PBEsol gives tetragonal Sc2Nb4Zn (#139) a formation energy of 0.0 eV per atom.
r2SCAN predicts that orthorhombic Li2Zn2InGaP4 (#25) has a formation energy of -0.5 eV per atom.
r2SCAN predicts that tetragonal CuB2O4 (#122) has a formation energy of -2.1 eV per atom.
r2SCAN+rVV10 gives rhombohedral TiNb3Te3I5 (#160) a formation energy of -0.7 eV per atom.